Relaxed structures from a DFT study of SiH2SiH2 adsorbed on Ni-terminated δ-Ni2Si(100) (axes b < a < c) precovered with 13.4 Si per nm²

They can include metastable forms and reference structures, such as a clean host or a free molecule. Learned potentials proposed many of the starting structures, and made any amorphous part.

A slab (H4Ni48Si40), relaxed in rev-vdW-DF2 with the first 32 atoms held:
92
Lattice="10.2355 0 0 -0.551 10.2207 0 0 0 25" pbc="T T F"
Ni 0.311 1.679 6
Ni 7.85 4.234 6
Ni 5.154 6.789 6
Ni 2.457 9.344 6
Ni 4.737 0.949 6.646
Ni 2.041 3.504 6.646
Ni 9.58 6.059 6.646
Ni 6.883 8.614 6.646
Si 9.008 0.055 6.872
Si 6.311 2.61 6.872
Si 3.615 5.165 6.872
Si 0.918 7.72 6.872
Si 2.542 1.332 7.232
Si -0.155 3.887 7.232
Si 7.384 6.443 7.232
Si 4.687 8.998 7.232
Ni 8.507 2.226 7.459
Ni 5.81 4.782 7.459
Ni 3.114 7.337 7.459
Ni 0.417 9.892 7.459
Ni 6.777 0.401 8.104
Ni 4.081 2.956 8.104
Ni 1.384 5.511 8.104
Ni 8.923 8.067 8.104
Ni 0.762 2.154 8.508
Ni 8.3 4.709 8.508
Ni 5.604 7.264 8.508
Ni 2.907 9.819 8.508
Ni 9.268 0.329 9.154
Ni 6.571 2.884 9.154
Ni 3.874 5.439 9.154
Ni 1.178 7.994 9.154
Si 5.004 1.226 9.306
Si 2.303 3.782 9.299
Si 9.841 6.332 9.316
Si 7.142 8.892 9.296
Si 8.763 2.51 9.707
Si 6.078 5.053 9.689
Si 3.387 7.598 9.735
Si 0.667 10.181 9.698
Ni 2.81 1.617 9.895
Ni 0.093 4.157 9.928
Ni 7.644 6.712 9.92
Ni 4.953 9.271 9.919
Ni 1.879 5.948 10.587
Ni 9.362 8.591 10.642
Ni 7.253 0.93 10.653
Ni 4.587 3.493 10.678
Ni 2.404 9.336 11.011
Ni 0.222 1.613 11.112
Ni 5.099 6.633 11.137
Ni 7.732 4.134 11.162
Ni 4.707 0.904 11.562
Ni 2.049 3.453 11.563
Ni 9.502 6.046 11.603
Ni 6.861 8.577 11.558
Si 0.866 7.642 11.809
Si 8.374 10.213 12.024
Si 2.5 1.275 12.116
Si 6.224 2.549 12.058
Si 3.549 5.078 12.091
Si -0.184 3.843 12.17
Si 7.282 6.382 12.152
Si 4.665 8.937 12.169
Ni 3.045 7.376 12.427
Ni 0.443 9.82 12.553
Ni 8.527 2.198 12.722
Ni 5.75 4.79 12.876
Ni 1.333 5.447 13.033
Ni 6.714 0.338 13.074
Ni 4.018 2.754 13.214
Ni 8.706 7.957 13.261
Si 0.277 1.549 13.685
Si 7.818 4.191 13.712
Si 4.919 6.705 13.861
Si 4.439 0.61 14.043
Si 1.927 3.34 14.048
Si 2.205 9.041 13.976
Si 9.495 5.936 14.09
Si 6.607 8.469 14.095
Si -0.247 9.257 14.623
Si 2.682 6.781 14.693
Si 7.521 1.944 14.858
Si 5.496 3.529 14.888
Si 6.242 0.029 15.5
Si 1.126 5.161 15.468
Si 8.991 1.962 16.702
H 9.935 3.133 16.693
Si 0.118 0.028 16.752
H 1.513 0.425 17.137
H 9.325 9.2 17.71
H 8.15 2.047 17.941

A slab (H4Ni48Si40), relaxed in rev-vdW-DF2 with the first 32 atoms held:
92
Lattice="10.2355 0 0 -0.551 10.2207 0 0 0 25" pbc="T T F"
Ni 0.311 1.679 6
Ni 7.85 4.234 6
Ni 5.154 6.789 6
Ni 2.457 9.344 6
Ni 4.737 0.949 6.646
Ni 2.041 3.504 6.646
Ni 9.58 6.059 6.646
Ni 6.883 8.614 6.646
Si 9.008 0.055 6.872
Si 6.311 2.61 6.872
Si 3.615 5.165 6.872
Si 0.918 7.72 6.872
Si 2.542 1.332 7.232
Si -0.155 3.887 7.232
Si 7.384 6.443 7.232
Si 4.687 8.998 7.232
Ni 8.507 2.226 7.459
Ni 5.81 4.782 7.459
Ni 3.114 7.337 7.459
Ni 0.417 9.892 7.459
Ni 6.777 0.401 8.104
Ni 4.081 2.956 8.104
Ni 1.384 5.511 8.104
Ni 8.923 8.067 8.104
Ni 0.762 2.154 8.508
Ni 8.3 4.709 8.508
Ni 5.604 7.264 8.508
Ni 2.907 9.819 8.508
Ni 9.268 0.329 9.154
Ni 6.571 2.884 9.154
Ni 3.874 5.439 9.154
Ni 1.178 7.994 9.154
Si 5.002 1.23 9.304
Si 9.85 6.329 9.284
Si 7.143 8.901 9.297
Si 2.309 3.788 9.351
Si 8.782 2.494 9.692
Si 6.085 5.036 9.718
Si 3.36 7.623 9.723
Si 0.676 10.183 9.685
Ni 2.796 1.611 9.933
Ni 0.107 4.144 9.939
Ni 7.654 6.729 9.867
Ni 4.946 9.277 9.911
Ni 4.578 3.427 10.649
Ni 1.839 6.011 10.597
Ni 7.244 0.95 10.653
Ni 9.436 8.594 10.668
Ni 5.098 6.716 11.016
Ni 7.76 4.04 11.146
Ni 2.296 9.268 11.142
Ni 0.188 1.532 11.217
Ni 9.501 6.021 11.531
Ni 6.819 8.528 11.543
Ni 4.701 0.906 11.566
Ni 1.998 3.416 11.646
Si 3.523 5.07 11.944
Si 8.349 10.176 11.977
Si 6.229 2.511 12.136
Si 7.289 6.312 12.062
Si 0.826 7.627 12.053
Si 4.6 8.92 12.145
Si 2.488 1.219 12.153
Si 9.984 3.815 12.173
Ni 3.122 7.245 12.516
Ni 5.71 4.783 12.57
Ni 8.471 2.199 12.887
Ni 0.41 9.815 12.909
Ni 1.244 5.429 13.028
Ni 6.705 0.241 13.059
Ni 8.693 7.903 13.121
Ni 4.016 2.793 13.251
Si 0.32 1.661 13.746
Si 2.404 9.132 13.82
Si 7.624 4.114 13.865
Si 9.334 5.877 13.955
Si 4.916 6.468 14.047
Si 6.564 8.312 14.04
Si 4.589 0.706 14.051
Si 1.973 3.387 14.15
Si 8.287 0.835 14.738
Si 5.339 4.09 14.812
Si 9.355 9.306 14.769
Si 2.757 7.027 14.863
Si 1.163 5.34 15.319
Si 5.759 10.103 15.539
Si -0.118 8.552 16.882
Si -0.02 6.189 17.16
H 1.232 9.119 17.203
H 8.839 5.606 17.253
H 9.156 9.06 17.919
H 0.7 5.894 18.444

A slab (H4Ni48Si40), relaxed in rev-vdW-DF2 with the first 32 atoms held:
92
Lattice="10.2355 0 0 -0.551 10.2207 0 0 0 25" pbc="T T F"
Ni 0.311 1.679 6
Ni 7.85 4.234 6
Ni 5.154 6.789 6
Ni 2.457 9.344 6
Ni 4.737 0.949 6.646
Ni 2.041 3.504 6.646
Ni 9.58 6.059 6.646
Ni 6.883 8.614 6.646
Si 9.008 0.055 6.872
Si 6.311 2.61 6.872
Si 3.615 5.165 6.872
Si 0.918 7.72 6.872
Si 2.542 1.332 7.232
Si -0.155 3.887 7.232
Si 7.384 6.443 7.232
Si 4.687 8.998 7.232
Ni 8.507 2.226 7.459
Ni 5.81 4.782 7.459
Ni 3.114 7.337 7.459
Ni 0.417 9.892 7.459
Ni 6.777 0.401 8.104
Ni 4.081 2.956 8.104
Ni 1.384 5.511 8.104
Ni 8.923 8.067 8.104
Ni 0.762 2.154 8.508
Ni 8.3 4.709 8.508
Ni 5.604 7.264 8.508
Ni 2.907 9.819 8.508
Ni 9.268 0.329 9.154
Ni 6.571 2.884 9.154
Ni 3.874 5.439 9.154
Ni 1.178 7.994 9.154
Si 5.007 1.227 9.308
Si 2.308 3.786 9.315
Si 9.851 6.335 9.297
Si 7.148 8.896 9.305
Si 8.775 2.503 9.697
Si 6.075 5.043 9.72
Si 3.364 7.623 9.698
Si 0.677 10.172 9.691
Ni 2.802 1.605 9.908
Ni 0.11 4.156 9.93
Ni 7.651 6.72 9.879
Ni 4.953 9.268 9.91
Ni 7.239 0.941 10.642
Ni 4.583 3.428 10.649
Ni 1.844 6.043 10.641
Ni 9.431 8.577 10.672
Ni 5.061 6.717 11.047
Ni 2.307 9.231 11.142
Ni 0.189 1.545 11.179
Ni 7.744 4.065 11.156
Ni 9.497 6.018 11.546
Ni 4.69 0.87 11.565
Ni 2.006 3.409 11.579
Ni 6.845 8.504 11.561
Si 3.519 5.074 11.934
Si 8.351 10.178 11.955
Si 2.483 1.226 12.127
Si 6.21 2.508 12.117
Si 7.29 6.308 12.086
Si 0.808 7.612 12.084
Si 4.623 8.887 12.137
Si 10.001 3.823 12.162
Ni 5.699 4.8 12.608
Ni 3.121 7.256 12.665
Ni 8.462 2.209 12.817
Ni 0.371 9.819 12.829
Ni 6.712 0.228 13.035
Ni 1.255 5.42 13.036
Ni 4.008 2.82 13.213
Ni 8.716 7.848 13.191
Si 0.302 1.646 13.701
Si 2.422 9.222 13.668
Si 7.638 4.105 13.85
Si 4.613 0.771 14.036
Si 1.938 3.375 14.076
Si 9.396 5.822 14.075
Si 4.916 6.449 14.111
Si 6.571 8.314 14.069
Si 8.272 0.893 14.69
Si 9.364 9.393 14.743
Si 5.349 4.032 14.818
Si 2.636 6.778 14.872
Si 1.041 5.106 15.485
Si 5.77 10.149 15.524
Si 2.349 8.255 16.703
H 3.202 9.488 16.714
Si 0.087 8.923 16.841
H 9.489 7.848 17.468
H -0.01 10.153 17.694
H 2.704 7.441 17.914
